Calculated properties

Formula & Space group & Case & Functional & Result \\
\hline
Pt2W3 & P63/mmc & - & PBEsol & crystallographic density Dx 17.38 g cm⁻³; ⟨dNN⟩ 2.616 Å; lattice parameter a 3.901 Å; cell length c 13.66 Å; d_avg (W site to first-shell neighbours) 2.643 Å \\
Cd3In & Pm-3m & +1.6% biaxial strain in the (001) plane & r2SCAN & crystallographic density Dx 8.129 g cm⁻³; ⟨dNN⟩ 3.181 Å; min. Cd–1NN distance 3.181 Å; first-shell Cd bond distance (max.) 3.228 Å; out-of-plane strain normal to (001) -1.373 % \\